| Compound | Theory | Energy referenced to the starting point [eV] |
|---|---|---|
| Si: the Si(001) surface with 2 Ge and 3 H added, structure 9bc0ac | DFT (r2SCAN) | -0.87 |
| SiO2: α-quartz with 2 N, 1 P and 1 H added, and 1 O and 1 Si removed, in charge state +1, structure 04a622 | PBEsol | -1.84 |
| HfO2: monoclinic HfO2 with 1 O and 3 H added, in charge state −1, structure b6a650 | PBEsol | -1.99 |
| SiC: 4H-SiC with 3 C removed, structure e26c1d | PBEsol | 0.21 |
| MoS2: monolayer MoS2 with 1 Mo, 1 N and 2 O added, and 2 S removed, structure db57da | DFT (r2SCAN) | -0.63 |
| InAs: the InAs(110) surface with 1 O and 1 Si added, structure 9b0ab0 | PBEsol | 1.33 |
| ZrO2: monoclinic ZrO2 with 1 N, 1 Ti and 1 H added, and 1 Zr removed, in charge state −2, structure f84947 | DFT (r2SCAN) | -3.14 |
| In2O3: In2O3 with 3 O removed, in charge state +2, structure 07cae1 | PBEsol | -0.07 |
| InP: InP with 1 Be, 1 Mg and 2 H added, and 2 In removed, structure 9a5301 | PBEsol | 0.23 |